Crystal  Space group  Case  Theory  Remark  Defect formation energy [eV]
Ti4TaN4  #87  neutral N-site vacancy, 36 atoms per supercell, pure elements as reference  PET-MAD-S 1.6 (machine-learned potential)  -  3.41
CdZn7Se2Te6  #25  neutral Se-site vacancy (site 2 of 2), 32 atoms per supercell, pure elements as reference  HSE06  doubtful: it includes the strain energy of another functional's geometry  3.46
NbC (niobium carbide)  #194  neutral C-site vacancy (site 1 of 2), supercell of 48 atoms, under niobium-rich conditions  r2SCAN  -  -0.65
NbNi4Al5  #123  neutral Nb-site vacancy, 40 atoms per supercell, pure elements as reference  PBEsol  -  1.78
ZrRhCuSi2  #119  neutral Zr-on-Rh antisite, 25 atoms per supercell, pure elements as reference  rMS-RPBEl  doubtful: it includes the strain energy of another functional's geometry  2.43
Nb2Se3Te  #187  neutral Te-site vacancy, 36 atoms per supercell, pure elements as reference  r2SCAN+SOC  doubtful: it includes the strain energy of another functional's geometry  0.70
Ba4SrGaAl5  #187  neutral Al-site vacancy (6-fold site), 33 atoms per supercell, pure elements as reference  PBEsol  -  1.56
Ba6S5Te  #12  neutral S-site vacancy (site 3 of 3), 36 atoms per supercell, pure elements as reference  PET-OMat-S (machine-learned potential)  -  4.31
Hf4Nb2C3N3  #10  neutral Hf-site vacancy (site 1 of 2), 24 atoms per supercell, pure elements as reference  r2SCAN  -  4.91
SrPbTi2O6  C2/m  neutral O vacancy (site 6 of 6), 40-atom cell, from the pure elements  MACE-MPA-0+D3(BJ) (machine-learned potential)  -  4.21
La3ScSn12  #123  neutral Sn-site vacancy (site 3 of 5), 32 atoms per supercell, pure elements as reference  PET-OMAD-S (machine-learned potential)  -  0.54
Mg3In2SnO8  #8  neutral O-site vacancy (site 2 of 8), 28 atoms per supercell, pure elements as reference  MACE-MPA-0+D3(BJ) (machine-learned potential)  -  4.57
Hf5Co2Au  I4/mcm  neutral Hf interstitial, 32-atom cell, from the pure elements  r2SCAN  doubtful  2.78
Ba8ZnGa2  #2  neutral H at an interstitial site, 33 atoms per supercell, pure elements as reference  PBEsol  -  -0.69
Ac2CoSnO6  C2/m  neutral Co-on-Ac antisite, 30-atom cell, from the pure elements  r2SCAN  not the ground state; doubtful  7.93
Sn3GeSi12  #8  neutral Sn-on-Si antisite (site 11 of 12), 32 atoms per supercell, pure elements as reference  HSE06  doubtful: it includes the strain energy of another functional's geometry  0.08
SrTa2Nb2O6  #123  neutral O-site vacancy (4-fold site), 33 atoms per supercell, pure elements as reference  SevenNet-0 (machine-learned potential)  -  5.70
PtPdCu6  #123  neutral Pt-site vacancy, 32 atoms per supercell, pure elements as reference  SevenNet-l3i5 (machine-learned potential)  -  1.86
CaCo2SiGe  #107  neutral N at an interstitial site, 25 atoms per supercell, pure elements as reference  HSE06  doubtful: it includes the strain energy of another functional's geometry  0.10
CsBaIrH6  #216  neutral Cs-site vacancy, 72 atoms per supercell, pure elements as reference  r2SCAN  doubtful: it includes the strain energy of another functional's geometry  3.51
Cd6S5Se  #10  neutral H at an interstitial site, 48 atoms per supercell, pure elements as reference  r2SCAN+SOC  doubtful: it includes the strain energy of another functional's geometry  0.84
Ga7P2As5  #119  neutral As-site vacancy (site 2 of 3), 28 atoms per supercell, pure elements as reference  LDA  doubtful: it includes the strain energy of another functional's geometry  2.99
Ga3Al3P5As  P2  neutral Ga-on-P antisite (site 1 of 3), 24-atom cell, from the pure elements  HSE06  doubtful: it includes the strain energy of another functional's geometry  3.29
Ir2RhNiAl4  #99  neutral Al-site vacancy (next to 6 Al, 4 Ir and 4 Ni), 32 atoms per supercell, pure elements as reference  PBEsol  -  2.44
Ba3ScBi2O9  P-3m1  neutral Bi vacancy, 30-atom cell, from the pure elements  optB88-vdW  doubtful: it includes the strain energy of another functional's geometry  7.75
Ca2Cu4AlGe3  P-4m2  neutral Al-on-Cu antisite (site 3 of 3), 30-atom cell, from the pure elements  r2SCAN  -  0.22
La2YScO6  #6  neutral La-site vacancy (site 2 of 2), 30 atoms per supercell, pure elements as reference  r2SCAN  -  11.50
BaNbNiAs2  #119  neutral As-site vacancy, 25 atoms per supercell, pure elements as reference  r2SCAN  -  3.22
Y4Rh3Au  P4/mmm  neutral Y vacancy (8-fold site), 32-atom cell, from the pure elements  r2SCAN+SOC  doubtful: it includes the strain energy of another functional's geometry  3.59
Mg4CuGa  #15  neutral interstitial Mg, 24 atoms per supercell, pure elements as reference  PBEsol  -  0.98
Cd2Sn2As3Sb  #5  neutral Sn-on-Sb antisite, 32 atoms per supercell, pure elements as reference  AM05  doubtful: it includes the strain energy of another functional's geometry  0.65
InGa5Al2P8  #6  neutral Ga-site vacancy (site 3 of 5), 32 atoms per supercell, pure elements as reference  r2SCAN  -  4.65